- BiSbSeTe2, point defect Br_{Te} (next to 3 Bi) in a sheet, 12.5% Br: r2SCAN (remark: doubtful: the moment doesn't fit the electron count, so bands are partly filled on this k-mesh) total spin magnetic moment of the cell 0.556 Bohr magnetons, highest spin magnetic moment among all atomic sites 0.041 Bohr magnetons
- tetragonal PtAgCuAl9 (P4mm), point defect Zn_{Al} (site 9 of 9), 1 in 36: HSE06 DOS near E_F (about ±0.4 eV) 0.258 states/eV per atom
- orthorhombic MgCdSSe (100) surface (Pmn21), 6.2 Å film: HSE06 computed minimum vertical band gap 3.316 eV
- Ti5Sn (Cmmm): r2SCAN mean atomic volume 17.8 Å3/atom
- tetragonal ScFe4P2 (P42/mnm), point defect Pt_{Fe}, 1 in 16: PBEsol+DMFT largest paramagnetic-state d-shell local moment at long times 1.332 Bohr magnetons, highest instantaneous on-site magnetic moment of the d electrons 2.132 Bohr magnetons
- tetragonal HfPt2Ni (P4/mmm): SOGGA DOS near E_F (about ±0.4 eV) 0.261 states/eV per atom
- trigonal Zr3PtNiAuZn3 (P3): r2SCAN lattice constant a 7.137 Å, length of lattice vector c 3.462 Å
- orthorhombic Hf3SiN (110) surface (Cmcm), 12.9 Å film: r2SCAN+SOC computed E_g 0.00 eV
- tetragonal Pd5Au2Cu (I4/mmm), point defect Pt_{Au}, 12.5% Pt: OFR2 DOS near E_F (about ±0.4 eV) 1.141 states/eV per atom
- CrAsTe (P213), (001) surface, 9.4 Å film: PBEsol+DMFT largest paramagnetic-state d-shell local moment at long times 3.490 Bohr magnetons, highest instantaneous on-site magnetic moment of the d electrons 3.690 Bohr magnetons
- TaSn4Se10 (P-3m1): rVV10 (remark: doubtful: the cell's symmetry or starting geometry may have kept it from a lower structure) DOS near E_F (about ±0.4 eV) 0.247 states/eV per atom
- L12 YPd3 (Pm-3m), (111) surface, 7.0 Å film: LDA workfunction 4.48 eV
- trigonal Ca9Sn3O2 (P-3m1), point defect In_{Sn} (site 2 of 2), 1 in 6: PET-OMat-S+D3(BJ) (machine-learned potential) substitution energy E_sub 1.03 eV
- La3Co2Ga3 (C2/m), (010) surface, 4.4 Å film: r2SCAN mean nearest-neighbour (NN) spacing 2.393 Å, distance between the top and bottom atomic planes of the slab 3.269 Å, shortest nearest-neighbor distance 2.189 Å
- monoclinic CaCoGa4 (P21/m), point defect Ni_{Co}, 1 in 4: r2SCAN lattice constant a 4.067 Å, unit-cell parameter b 6.506 Å, length of lattice vector c 8.020 Å, avg. dopant–NN distance (7 neighbors) 2.440 Å, relative change in volume per atom -0.014 %
- tetragonal LiAg2SbSe4 (I-4): PBEsol0 (remark: doubtful) computed widest gap in the density of states around E_F 1.777 eV
- B8 aluminum phosphide: PET-OMat-S (machine-learned potential) mean atomic volume 16.2 Å3/atom
- orthorhombic CsFeF4 (Pbcm): PBEsol+DMFT (remark: not the ground state) largest paramagnetic-state d-shell local moment at long times 4.801 Bohr magnetons, highest instantaneous on-site magnetic moment of the d electrons 4.820 Bohr magnetons
- HgZnSeTe (P3m1), neutral Hg-on-Zn antisite (next to 4 Te), 32-atom cell, from the pure elements: LDA defect formation enthalpy ΔH_f 0.67 eV
- rhombohedral InAl3As2Sb2 (11-20) surface (R3m), 4.3 Å film: PBEsol specific surface energy 0.52 J/m^2
- MgZn3SeTe3 (Cm): PBEsol transverse sound velocity v_t of the polycrystalline aggregate 1.964 km/s, Debye temperature (elastic) 216.5 K
- Co2Pt (I41/amd), (001) surface, 21.9 Å film: N12 DOS near E_F (about ±0.2 eV) 1.287 states/eV per atom, spin polarization near the Fermi level -65.05 %, highest spin magnetic moment among all atomic sites 1.813 Bohr magnetons
- rhombohedral Li3CuCl4 (R3m): PBEsol+U orientationally averaged effective hole mass (harmonic average) 1.542 m_e
- orthorhombic ScAg2Zn (001) surface (Cmcm), 9.2 Å film: SG4 workfunction 4.08 eV
- tetragonal Al2SiSe (110) surface (I-42d), 6.0 Å film: r2SCAN workfunction 5.08 eV
- tetragonal Ti2Pt9Pd (P4/mmm), point defect Ni_{Pt} (site 2 of 4), 1 in 18: HSE06 DOS near E_F (about ±0.4 eV) 0.543 states/eV per atom
- hexagonal TiMo2TaS8 (P-6m2), point defect Se_{S} (site 1 of 4), 12.5% Se: rVV10 DOS near E_F (about ±0.4 eV) 0.346 states/eV per atom
- CoPt3 (R-3m), (11-20) surface, 8.2 Å film: r2SCAN+rVV10 workfunction 4.98 eV
- triclinic Mo3VS3Te5 (P1), point defect Ta_{Mo} (site 1 of 3), 1 in 6: optB88-vdW DOS near E_F (about ±0.4 eV) 0.475 states/eV per atom
- trigonal ordered PtSe1.8Te0.2 (P3m1), neutral point defect V_{Se} (site 2 of 9), 60-atom cell, from the pure elements: r2SCAN (remark: doubtful: it includes the strain energy of another functional's geometry) defect formation enthalpy ΔH_f 1.86 eV
- trigonal Hf2Zr2NbS10 (P-3m1), neutral point defect Nb_{i}, 45-atom cell, from the pure elements: SG4 (remark: doubtful: it includes the strain energy of another functional's geometry) defect formation enthalpy ΔH_f -0.28 eV
- orthorhombic LaRhSi2 (001) surface (Cmcm), 4.2 Å film: SOGGA DOS near E_F (about ±0.2 eV) 0.888 states/eV per atom